With HSE06, we obtain for CaO$_{10}$SrTi$_{4}$ in P1, no. 1 (-3% biaxial strain in the (100) plane) a theoretical smallest direct gap of 4.645 eV, an energy relative to the unstrained cell of 15.29 meV/atom and a mean in-plane stress, positive in tension of -6.192 GPa. Calculations on Ga$_{2}$Ge$_{2}$H$_{12}$N$_{2}$ in P2$_{1}$/c, no. 14 with HSE06 yield a theoretical smallest direct gap of 4.704 eV and a hole mass (harmonic mean over directions) of 1.347 m_e. With HSE06, we obtain for Ge3AsO4F3 in R3 a theoretical smallest direct gap of 5.302 eV. With r2SCAN, we obtain for rocksaline MgMoN$_{2}$ (+1.5% shear strain between [11-20] and [0001]) a theoretical smallest direct gap of 1.767 eV. With r2SCANh, we obtain for Au$_{4}$Br$_{8}$Li$_{3}$Na in R$\bar{3}$m, no. 166 (+1.2% biaxial strain in the (0001) plane) a theoretical smallest direct gap of 3.934 eV. With B3LYP, we obtain for ordered Ge$_{0.875}$Si$_{0.125}$ in P$\bar{4}$m2, no. 115 (-2.4% biaxial strain in the (001) plane, other dimensions held) (remark: doubtful: the k-mesh, or the interpolation on it, may be too coarse) a theoretical smallest direct gap of 1.804 eV. With HSE06, we obtain for Se$_{2}$SnZn in P3m1, no. 156 a theoretical smallest direct gap of 1.045 eV. When unstrained CsBi4Te6 (C2/m) is measured, the band gap is 0.08 eV (approximate). Calculations on CsBi$_{4}$Te$_{6}$ (cesium bismuth telluride) in C2/m, no. 12 (+2% biaxial strain in the (100) plane) with HSE06 yield a theoretical smallest direct gap of 0.853 eV, a hole mass (harmonic mean over directions) of 0.275 m_e, an energy relative to the unstrained cell of 4.954 meV/atom and a mean in-plane stress, positive in tension of 0.970 GPa. Calculations on Bi$_{2}$PbS$_{4}$ in R$\bar{3}$m, no. 166 (-3% biaxial strain in the (0001) plane, other dimensions held) with HSE06 yield a theoretical smallest direct gap of 1.220 eV. When unstrained MgTiO3 (geikielite, R-3) is measured, the band gap is 3.7 eV. Calculations on LiNbO3-type MgTiO3 in R3c (+1.5% uniaxial strain along [1-100]) with PBEsol+U yield a theoretical smallest direct gap of 3.972 eV. Calculations on As$_{2}$CdNa$_{4}$ in R$\bar{3}$m, no. 166 (+1.2% biaxial strain in the (0001) plane) with PBEsol+D3(BJ) yield a theoretical smallest direct gap of 0.536 eV. Calculations on S$_{4}$Se$_{2}$Sn$_{2}$Zr in C2/m, no. 12 (-1.5% biaxial strain in the (001) plane) with optB88-vdW yield a theoretical smallest direct gap of 0.449 eV. With N12-SX, we obtain for Al$_{2}$As$_{3}$Ga$_{2}$N in P$\bar{4}$m2, no. 115 (+2.25% biaxial strain in the (001) plane) a theoretical smallest direct gap of 1.457 eV and a median energy of the optical transitions of 5.285 eV. Calculations on B$_{3}$InN$_{4}$ in Cm, no. 8 with LDA yield a theoretical smallest direct gap of 0.217 eV. With PBEsol, we obtain for Ag2CdSiS2Se2 in C2 a theoretical smallest direct gap of 0.710 eV. Calculations on CuInSe$_{3}$SnTe in P1, no. 1 (-1.2% uniaxial strain along [010]) with HSE06 yield a theoretical smallest direct gap of 1.226 eV, an energy relative to the unstrained cell of 0.375 meV/atom and a uniaxial stress, positive in tension of -0.373 GPa.